Calculated properties

At the r²SCAN+rVV10 level, a surface Ru atom (bonded to 6 Al and 4 Ru, and to Cl of the adsorbate; 0.1 Å above the adsorbate-free surface's top heavy atom; one of 2 alike) beside intact adsorbed SiH2Cl2 on bare RuAl(110) (coverage 1.00 per nm²) (remark: at best metastable, as a reacted form is lower) shows a shortest bond length Ru-Al of 2.57 Å, a longest bond length Ru-Al of 2.62 Å, a shortest bond length Ru-Ru of 2.97 Å, a longest bond length Ru-Ru of 3.05 Å and a bond length Ru-Cl (to the adsorbate) of 2.61 Å.
According to a mean-field microkinetic model on rev-vdW-DF2 (worse than guessing on published processes), the IrF6/SiH4 thermal ALD process for Ir on Ir(211) (doses: 10 Pa for 2 s then 100 Pa for 10 s, with 5 s purges) (remark: this model missed its lab check; every site acts as a step edge in the model; some by-products' volatility is assumed; etching; that may be false, as this functional puts deposition too far uphill) has a net Ir growth per cycle (200 °C) of -38 atoms/nm², a net Ir growth per cycle (300 °C) of -2400 atoms/nm² and a net Ir growth per cycle (400 °C) of -18000 atoms/nm².
According to HSE06-D3//r²SCAN+rVV10, TiCl4 adsorbed on fluorinated anatase TiO2(001), with 4.7 terminal F per nm² (molecular adsorption, coverage 0.78 nm⁻²) (remark: not checked against measurements; the real surface's reconstruction is left out) has an adsorption energy (negative if bound) of -1.50 eV.
According to r²SCAN+rVV10, rutile TiO2 with 1 Sn for Ti in 16 formula units (stress-free, space group Fmmm) (remark: not checked against measurements) has a share of O in the valence band edge of 0.98 and a share of Ti in the conduction band edge of 0.95.
At the r²SCAN+rVV10 level, polar orthorhombic (Pca21) ZrO2 with Mg on 3.12% of the cation sites and compensating vacancies on 1.56% of the O sites ((111) film, +1% biaxial strain, Zr31MgO63 SQS cell, homogeneous polarization switching with polar and spacer layers interchanged) shows a mean travel of the anions relative to the cations of 0.524 Å and an effective charge of an anion over its travel of -1.97 e.
At the DFT-LDA level, t-HfO2 (P42/nmc) (lattice-matched to the polar phase's (111) plane under -3% biaxial strain, in its own preferred orientation by energy) (remark: the same calculation in r2SCAN+rVV10 missed its lab check; the tetragonal cell is distorted, and is tetragonal only on average) shows an energy relative to the polar Pca21 film of -5.9 meV per formula unit.
At the r²SCAN level, an O atom (bonded to 3 In and 1 Zn; 2.67 Å from the defect) at interstitial H (charge -1; as H on metal; nearest metals In at 1.8 Å, Zn at 1.9 Å, Zn at 2.1 Å, Zn at 2.3 Å and In at 3.2 Å) in a-InGaZnO4 obtained at a quenching rate of 3 K ps⁻¹ (remark: not checked against measurements; a learned potential made the glass; usually not the lowest form at this charge; includes a lasting rearrangement of the glass; without the cell's charged background, about 0.2 eV higher per unit of positive charge; with the core hole its sign may differ) shows an initial-state O 1s binding-energy shift (relative to its element's mean in the defect-free film) of -0.13 eV and an initial-state O 1s binding-energy shift (relative to the same atom without the defect) of 0.10 eV.
At the r²SCAN+rVV10 level, the reaction Ga(CH3)3(g) → Ga(CH3)2* + CH3* (dissociative adsorption; the two halves go to the two atoms of one dimer) at whichever two nearby dimer atoms give the lowest path (bare Si and bare Si) on bare Si(001)-2×1 surface (2.36 nm² supercell) shows a length of the new Ga-Si bond in the product of 2.41 Å and a length of the new C-Si bond in the product of 1.88 Å.
According to rev-vdW-DF2, Cl in place of one Rh atom 0.7 Å below the stepped Rh(211) surface (Cl relaxes off the site) (remark: metastable, as the impurity lies lower away from the site) has a height of Cl above the clean surface's top atoms of 0.79 Å, a displacement of Cl from the lattice site of 2.38 Å, a distance from Cl to the nearest Rh of 2.36 Å, a Bader charge of Cl of -0.39 e and a largest displacement of a host atom of 0.10 Å.
According to binary-encounter-Bethe (BEB) theory on Hartree-Fock orbitals with an ωB97M-V threshold, gaseous PFCl (name: chlorofluorophosphorus) (remark: not checked against measurements) has an electron-impact ionization rate coefficient (Maxwellian electrons, kT = 2 eV) of 2e-16 m³/s, an electron-impact ionization rate coefficient (Maxwellian electrons, kT = 3 eV) of 1.4e-15 m³/s, an electron-impact ionization rate coefficient (Maxwellian electrons, kT = 5 eV) of 9e-15 m³/s and an electron-impact ionization rate coefficient (Maxwellian electrons, kT = 10 eV) of 4.6e-14 m³/s.
At the r²SCAN+rVV10 level, the reaction [CHO2]* + HfCp(NMe2)3 → NMe2* + [CHO2]Hf(C5H5)(NMe2)2 (HfCp(NMe2)3 = (cyclopentadienyl)tris(dimethylamido)hafnium) at a full inhibitor layer of HCOOH (bound by HCOOH + OH* → CHO2* + H2O; 4.1 per nm²) on amorphous SiO2 with 4.1 OH per nm² (1.45 nm² cell) (remark: one patch of a glass that a learned potential made; the slab has a lower form) shows a reacting Hf-O distance at the transition state of 2.70 Å, a reacting N-Si distance at the transition state of 2.81 Å, a reacting Hf-N distance at the transition state of 2.21 Å and a reacting O-Si distance at the transition state of 1.68 Å.
According to r²SCAN+rVV10, charge-compensated Be-doped tetragonal Hf0.5Zr0.5O2 (P42/nmc) with Be on 3.12% of cation sites and vacancies on 1.56% of O sites (in-plane cell vectors of the polar phase's (001) plane scaled by 0% biaxial strain, own orientation of lowest energy, one special quasi-random Zr16Hf15BeO63 cell) (remark: not checked against measurements; the tetragonal cell is distorted, and is tetragonal only on average) has a shortest edge of the pseudocubic cell of 5.038 Å, a middle edge of the pseudocubic cell of 5.067 Å and a longest edge of the pseudocubic cell of 5.244 Å.